Crystal, Symmetry, Case, Method, Mean ε_trans [%]
lithium indium telluride (LiInTe₂), P-3m1, under uniaxial strain of -0.75% in the [11-20] direction, HSE06, 0.230